{"compound": "AlB2-type ScB2", "system": "Sn replacing Sc, 1 in 8", "method": "DFT (LDA)", "near-Fermi-level density of states (DOS, window half-width ≈ 0.4 eV) [states/eV per atom]": 0.308}
{"compound": "Ta2NbMoSe8", "space_group": "P-6m2", "method": "rVV10", "near-Fermi-level density of states (DOS, window half-width ≈ 0.4 eV) [states/eV per atom]": 0.568}
{"compound": "YPtAg", "space_group": "P21/m, No. 11", "method": "BEEF-vdW", "near-Fermi-level density of states (DOS, window half-width ≈ 0.4 eV) [states/eV per atom]": 0.471}
{"compound": "Au2Ag7InSn2", "space_group": "Amm2, No. 38", "system": "neutral Ag vacancy defect (next to 8 Ag and 4 Au), 36-atom cell", "method": "DFT-PBEsol", "remark": "doubtful", "near-Fermi-level density of states (DOS, window half-width ≈ 0.4 eV) [states/eV per atom]": 0.298}
{"compound": "V5Ga3", "space_group": "I-4m2, No. 119", "method": "WC", "near-Fermi-level density of states (DOS, window half-width ≈ 0.4 eV) [states/eV per atom]": 0.779}
{"compound": "Ge2SiC", "space_group": "Pm, No. 6", "method": "DFT (LDA)", "near-Fermi-level density of states (DOS, window half-width ≈ 0.4 eV) [states/eV per atom]": 0.082}
{"compound": "Cu3SbSe4", "space_group": "I-42m", "system": "Rh substituting for Sb, 1 in 4", "method": "GAM", "near-Fermi-level density of states (DOS, window half-width ≈ 0.4 eV) [states/eV per atom]": 0.384}
{"compound": "γ-VH2", "space_group": "Fm-3m", "method": "WC", "near-Fermi-level density of states (DOS, window half-width ≈ 0.4 eV) [states/eV per atom]": 0.510}
{"compound": "Ru5Co", "space_group": "P-3m1, No. 164", "system": "Ni replacing Co, 16.7% Ni", "method": "DFT-r2SCAN", "near-Fermi-level density of states (DOS, window half-width ≈ 0.4 eV) [states/eV per atom]": 0.851, "spin polarisation in the vicinity of the Fermi level [%]": -6.64, "largest atomic spin magnetic moment [μB]": 1.722}
{"compound": "Pt7PdGe2Si6", "space_group": "Pm, No. 6", "method": "HSEsol", "near-Fermi-level density of states (DOS, window half-width ≈ 0.4 eV) [states/eV per atom]": 0.210}
{"compound": "NbRuC", "space_group": "P4/nmm, No. 129", "method": "DFT-r2SCAN", "near-Fermi-level density of states (DOS, window half-width ≈ 0.4 eV) [states/eV per atom]": 0.594, "Hill shear modulus [GPa]": 171.1, "E_VRH [GPa]": 428.4, "elastic stiffness constant C11 [GPa]": 482.1, "elastic stiffness constant C12 [GPa]": 211.7, "elastic stiffness constant C13 [GPa]": 172.4}
{"compound": "Ni5Cu6", "space_group": "C2/m, No. 12", "method": "DFT-PBEsol", "near-Fermi-level density of states (DOS, window half-width ≈ 0.4 eV) [states/eV per atom]": 1.228}
{"compound": "Mg3Y3CuSi2", "space_group": "P-62m", "method": "AM05", "near-Fermi-level density of states (DOS, window half-width ≈ 0.4 eV) [states/eV per atom]": 0.391}
{"compound": "Zr2Ti2VN5", "space_group": "I4mm, No. 107", "system": "neutral N vacancy defect (next to 2 Ti and 4 Zr), 50-atom cell", "method": "DFT-r2SCAN", "near-Fermi-level density of states (DOS, window half-width ≈ 0.4 eV) [states/eV per atom]": 0.439}
{"compound": "CsKHf2Te4", "space_group": "Pm, No. 6", "method": "HISS", "near-Fermi-level density of states (DOS, window half-width ≈ 0.4 eV) [states/eV per atom]": 0.393, "excess enthalpy over a mechanical mixture of R3m KHfTe2 and R3m CsHfTe2 [meV atom⁻¹]": 10.09}
{"compound": "Ni2GaS3", "space_group": "Cc, No. 9", "system": "neutral Ga-on-Ni antisite (site 2 of 2), 36-atom cell", "method": "rMS-RPBEl", "near-Fermi-level density of states (DOS, window half-width ≈ 0.4 eV) [states/eV per atom]": 0.711}
{"compound": "ZrTi3N2", "space_group": "Amm2", "method": "AM05", "near-Fermi-level density of states (DOS, window half-width ≈ 0.4 eV) [states/eV per atom]": 0.546}
{"compound": "Ag3Cu", "space_group": "P-6m2, No. 187", "system": "Zn replacing Cu, 1 in 9", "method": "DFT-HSE06", "near-Fermi-level density of states (DOS, window half-width ≈ 0.4 eV) [states/eV per atom]": 0.265}
{"compound": "IrPd7", "space_group": "Fm-3m, No. 225", "system": "neutral Ir vacancy defect, 32-atom cell", "method": "DFT-HSE06", "near-Fermi-level density of states (DOS, window half-width ≈ 0.4 eV) [states/eV per atom]": 1.205}
{"compound": "PtCu3", "space_group": "I4/mmm", "system": "Au substituting for Cu (site 2 of 2), 1 in 24", "method": "DFT-HSE06", "near-Fermi-level density of states (DOS, window half-width ≈ 0.4 eV) [states/eV per atom]": 0.241}
{"compound": "NbPt6Sn", "space_group": "P4/mmm", "system": "neutral H interstitial, 32-atom cell", "method": "DFT-r2SCAN", "near-Fermi-level density of states (DOS, window half-width ≈ 0.4 eV) [states/eV per atom]": 0.563}
{"compound": "NbAu2Ag", "space_group": "Cm, No. 8", "system": "neutral Au self-interstitial, 36-atom cell", "method": "DFT-r2SCAN", "near-Fermi-level density of states (DOS, window half-width ≈ 0.4 eV) [states/eV per atom]": 0.469}
{"compound": "NbRu2Al", "space_group": "Fm-3m", "system": "Ga substituting for Al, 1 in 8", "method": "DFT-r2SCAN", "near-Fermi-level density of states (DOS, window half-width ≈ 0.4 eV) [states/eV per atom]": 0.070}
{"compound": "Ta5MoN6", "space_group": "P-6, No. 174", "method": "HISS", "near-Fermi-level density of states (DOS, window half-width ≈ 0.4 eV) [states/eV per atom]": 0.204}